Calculated properties

crystal	system	functional	remark	percentage change from bulk in the separation of cation layers 3 and 4 (labelled from the positively polarised face) [%]	percentage change from bulk in the separation of cation layers 4 and 5 (labelled from the positively polarised face) [%]
substrate-free Hf0.5Zr0.5O2 film with a thickness of 6 cation layers, cut parallel to the (001) plane of the polar Pca21 crystal	P ∥ c, alt. Hf/Zr planes, 1×2 cell, 1 O²⁻ per 53 Å² relocated from (−) face to (+) face	r²SCAN+rVV10	not checked against measurements; it may have no barrier to the lower form; only metastable	-1.0	0.3